DFT results

PtAuIn in Imma, #74 | DFT (r2SCAN) | θ$_{D}$ from elastic constants 230.4 K
AgCr2BiCl8 in I422 | DFT (PBEsol) (remark: not the ground state) | CBM effective mass 1.46 m_0
PtSeO$_{4}$ in I-4, #82 | TM | CBM effective mass 0.69 m_0
HfZrMo$_{2}$Si$_{2}$ in I4mm, #107 | PET-MAD-S 1.6 (machine-learned potential) | V/N 16.9 Å3/atom
W3NbRh2 in Fmm2 | DFT (PBEsol) (remark: without LO-TO splitting) | ω$_{max}$(Γ) 339 cm-1
As$_{2}$SeSCl$_{2}$ in Pm, #6 | vdW-DF3-opt2 | calculated band gap 1.16 eV
Ga$_{3}$AlAs$_{2}$Sb$_{2}$ in Pmm2, #25, (100) in-plane biaxial strain of +0.8% | MACE-MPA-0+D3(BJ) (machine-learned potential) | ΔE vs. the undeformed cell 1.206 meV atom⁻¹ | mean biaxial stress (tension positive) 0.932 GPa
Pb$_{5}$S$_{2}$Te$_{3}$ in C2/m, #12 | DFT (PBEsol) (remark: doubtful: it relaxed to a cell whose proportions differ from the given one's by over 8%) | CBM effective mass 0.12 m_0
AgAu$_{2}$TeSe$_{3}$I in Cm, #8 | DFT (r2SCAN) | lowest zone-center optical phonon frequency (negative if imaginary) 20.49 cm-1
Cu$_{2}$AgZn in P4/mmm, #123 | DFT (r2SCAN) | V/N 13.4 Å3/atom
pyrochlore Lu$_{2}$V$_{2}$O$_{7}$, at p = 6 GPa | DFT (r2SCAN) | net magnetic moment μ 0.18 Bohr magnetons per atom [measured: Lu2V2O7 (pyrochlore, Fd-3m) at ambient pressure: saturation moment per atom 0.169 μB (4.2 K)]
CdZn$_{2}$SeTe$_{2}$ in P2, #3 | DFT (r2SCAN) | CBM effective mass 0.08 m_0
Nb$_{2}$Pt in I4/mcm, #140, at p = 6 GPa | TASK | DOS near E$_{F}$ (about ±0.2 eV) 0.806 states/eV per atom
Zn$_{2}$SnSiSbP$_{3}$ in P1, #1 | hybrid DFT (HSE06) | mean bond length at the Sb site for 4-fold coordination 2.626 Å
CsInS$_{2}$ in C2/c, #15 | DFT (r2SCAN) | ⟨ε$_{∞}$⟩ 3.586 | polarization-averaged long-wavelength refractive index 1.894
Nb4AuGaC2 in P-6m2 | vdW-DF3-opt2 | DOS near E$_{F}$ (about ±0.2 eV) 0.389 states/eV per atom
anhydrite (CaSO$_{4}$) in Cmcm, #63, uniaxial [100] strain of +1.6%, laterally clamped | DFT (r2SCAN) | ΔE vs. the undeformed cell 1.291 meV atom⁻¹ | axial stress under uniaxial loading (tensile positive) 1.970 GPa
ScAlN$_{2}$ in P4/mmm, #123, at p = 4.5 GPa | DFT (r2SCAN) | V/N 9.9 Å3/atom
Ca2GeI6 in R-3m | rVV10 | isotropic shear modulus μ (Hill approximation) 8.79 GPa | isotropic Young's modulus in the Voigt–Reuss–Hill (VRH) scheme 22.54 GPa | elastic constant C$_{11}$ 34.82 GPa | elastic constant C$_{12}$ 10.90 GPa | elastic constant C$_{13}$ 10.22 GPa
β-TeO$_{3}$, (0001) in-plane biaxial strain of -3% | TM | calculated smallest valence-to-conduction band gap at the same k-point 1.602 eV
KAuCl₂ in C2/m | HSE06+BSE | binding energy of the lowest zero-momentum exciton 2.326 eV | refractive index at 589 nm including excitonic effects 1.752
RbMgAsBr6 in P312 | DFT (PBEsol) | static relative permittivity 9.7
Mg$_{2}$HgZnTe$_{3}$S in Cm, #8 | r2SCAN+rVV10 (remark: doubtful: it includes the strain energy of another functional's geometry) | mixing enthalpy with respect to I-42m Mg$_{2}$HgZnS$_{4}$ and I-42m Mg$_{2}$HgZnTe$_{4}$ 17.97 meV atom⁻¹
La$_{4}$S$_{4}$TeSe in C2/m, #12 | DFT (PBEsol) | V/N 33.5 Å3/atom
Ca$_{2}$Sn$_{3}$O$_{8}$ in C2/m, #12, at p = 15 GPa | GLLB-SC | calculated band gap 5.91 eV
GaAl$_{3}$As$_{3}$Sb in P3m1, #156, (0001) in-plane biaxial strain of +1.2% | DFT (PBEsol) | lowest zone-center optical phonon frequency (negative if imaginary) 42.82 cm-1
SrNiAuCd in R3m, #160, (11-20) in-plane biaxial strain of +1.5% | DFT (r2SCAN) (remark: without LO-TO splitting) | ω$_{max}$(Γ) 194 cm-1
MgZn4S4Te in R3m | DFT (r2SCAN) (remark: without LO-TO splitting) | ω$_{max}$(Γ) 382 cm-1
MnPtO3 in R-3 | DFT (r2SCAN) (remark: without LO-TO splitting) | ω$_{max}$(Γ) 594 cm-1
Pd$_{2}$AgSn$_{2}$ in P3m1, #156 | DFT (PBEsol) | lowest zone-center optical phonon frequency (negative if imaginary) 77.47 cm-1 | ρ$_{ab}$ (phonon-limited, 300 K) 14.64 uOhm cm | ρ$_{ph}$(300 K) along c 29.29 uOhm cm | electron-phonon coupling constant λ 0.378 | electron mean free path at 300 K 9.237 nm
AlB4N5 in Imm2, +2% biaxial strain in the (001) plane | DFT (r2SCAN) | lowest zone-center optical phonon frequency (negative if imaginary) 313.5 cm-1 | average lattice thermal conductivity at 300 K 140.4 W/(m·K) | average lattice thermal conductivity of the isotopically pure crystal at 300 K 158.5 W/(m·K)
SrRuGa in P4/nmm, #129 | optB86b-vdW | E$_{f}$ -0.27 eV/atom